Simulation summary

DFT-PBEsol predicts that Nb4Ir3Pt [P2/m] has a ΔHf of -0.59 eV/atom. r²SCAN+D3(BJ) predicts that trigonal Mo2ZrSe8 [P-3m1, #164] has a ΔHf of -0.38 eV/atom. DFT-PBEsol predicts that hexagonal ScLa3Sb5 [P6_3/mcm, #193] has a ΔHf of -1.13 eV/atom. DFT-HSE06 gives UPd2Si2 [I4/mmm] (remark: doubtful: it includes the strain energy of another functional's geometry) a ΔHf of -0.92 eV/atom. BEEF-vdW predicts that tetragonal AgNi4Pt5 [P4/mmm, #123] (remark: doubtful: it includes the strain energy of another functional's geometry) has a ΔHf of -0.03 eV/atom. DFT-r2SCAN gives MgCdCu2Te4 [I-4m2] a ΔHf of -0.25 eV/atom. OFR2 gives orthorhombic AlZnAg2Te4 [Ama2, #40] (remark: doubtful: it includes the strain energy of another functional's geometry) a ΔHf of -0.27 eV/atom. BLYP gives triclinic Sn2AgScSe4 [P-1, #2] (P-1 site ordering) (remark: doubtful: it includes the strain energy of another functional's geometry) a ΔHf of -0.75 eV/atom. MS0 gives orthorhombic RhW5Ti6 [Immm, #71] (remark: doubtful: it includes the strain energy of another functional's geometry) a ΔHf of -0.12 eV/atom. SevenNet-l3i5 (machine-learned potential) predicts that Ca3SrTa2O9 [P-3m1] has a ΔHf of -2.87 eV/atom. DFT-HSE06 gives rhombohedral Mg3CdSe2Te2 [R3m, #160] a ΔHf of -1.06 eV/atom. DFT-PBEsol predicts that orthorhombic Al6CuIr2Pt3 [Cmmm, #65] has a ΔHf of -0.82 eV/atom. rev-vdW-DF2 gives rhombohedral In2SnSe4 [R3m, #160] (10% unlike-species pairs, R3m ordering) a ΔHf of -0.47 eV/atom. rev-vdW-DF2 gives tetragonal SbPSe [P4/nmm, #129] (remark: doubtful: it includes the strain energy of another functional's geometry) a ΔHf of 0.13 eV/atom. DFT-HSE06 predicts that orthorhombic Ni4Co2Fe3Mn [Pmm2, #25] (remark: doubtful: it includes the strain energy of another functional's geometry) has a ΔHf of -0.09 eV/atom. DFT-r2SCAN gives tetragonal Au2KPO4 [I-42m, #121] a ΔHf of -1.30 eV/atom. N12 predicts that Pb2SO [Pmma] has a ΔHf of -0.53 eV/atom. AM05 predicts that tetragonal AgCrTa2 [P4/mmm, #123] (remark: doubtful: it includes the strain energy of another functional's geometry) has a ΔHf of 0.21 eV/atom. PET-MAD-S 1.6 (machine-learned potential) predicts that Sc3InGa2Al4As10 [C2] has a ΔHf of -0.67 eV/atom. DFT-HSE06 predicts that trigonal Pd3MoSi5 [P3m1, #156] (remark: doubtful: it includes the strain energy of another functional's geometry) has a ΔHf of -0.13 eV/atom. DFT (LDA) predicts that monoclinic OsRbOBr4 [C2/m, #12] (remark: doubtful: it includes the strain energy of another functional's geometry) has a ΔHf of -1.19 eV/atom. DFT (LDA) gives CuAlF4 [P-43m] a ΔHf of -2.60 eV/atom. DFT-HSE06 gives cubic PbAu7 [Fm-3m, #225] a ΔHf of 0.05 eV/atom. AM05 gives monoclinic BiAgNa2S4 [P2, #3] (remark: doubtful: it includes the strain energy of another functional's geometry) a ΔHf of -0.50 eV/atom. DFT-PBEsol gives trigonal OsMoKO6 [P-31c, #163] (remark: doubtful) a ΔHf of -1.58 eV/atom. DFT-PBEsol predicts that tetragonal PdCo2V4Mn [I4/mmm, #139] has a ΔHf of -0.02 eV/atom. DFT-PBEsol gives monoclinic CrVZr4N6 [C2/m, #12] a ΔHf of -1.47 eV/atom. SG4 gives La2Zn6SiGe [Amm2] (remark: doubtful: it includes the strain energy of another functional's geometry) a ΔHf of -0.50 eV/atom. DFT-r2SCAN predicts that monoclinic Hg3Mg3Se5Te [C2/m, #12] has a ΔHf of -0.68 eV/atom. LAK gives RhCo6Pd [P-6m2] (remark: doubtful: it includes the strain energy of another functional's geometry) a ΔHf of 0.00 eV/atom. DFT-r2SCAN gives YSc4Ru5 [P4/mmm] a ΔHf of -0.50 eV/atom. DFT-r2SCAN gives OsNiF6 [R-3] a ΔHf of -1.96 eV/atom.